crystal; case; theory; remark; piezoelectric tensor component e33 at fixed internal coordinates [C m⁻²]; internal-strain contribution to the piezoelectric constant e33 [C m⁻²]; clamped-ion elastic stiffness constant c33 [GPa]
polar orthorhombic (Pca21) Hf0.25Zr0.75O2 with Ga on 12.5% of the cation sites and compensating vacancies on 3.12% of the O sites; stress-free, one quasi-random Zr21Hf7Ga4O62 cell, single domain, axis 1 the long one and 3 along the polarization as counted from fluorite; r2SCAN+rVV10; the polar phase is strongly distorted; 0.44; -1.86; 432